Task: estimate the PBEsol on rescaled r²SCAN geometries result for cleavage fracture on (101̄0) planes in Al₂O₃ (R3̄c, no. 167) (corundum phase, O termination on both faces, interlayer spacing 1.15 Å at the cleavage plane) (remark: not checked against measurements; may depend on the slab's thickness).
Answer: relaxed work of separation (both faces together, in the 1×1 cell) 4.71 J/m²

Task: estimate the binary-encounter-Bethe (BEB) theory on Hartree-Fock orbitals with an ωB97M-V threshold result for gaseous ZnCl(acac) (name: (acetylacetonato)chlorozinc) (remark: not checked against measurements).
Answer: total electron-impact ionization cross section at 70 eV 18.2 Å², total electron-impact ionization cross section at 100 eV 18.2 Å², total electron-impact ionization cross section at 200 eV 15.3 Å², total electron-impact ionization cross section at 500 eV 9.49 Å² and total electron-impact ionization cross section at 1000 eV 5.93 Å²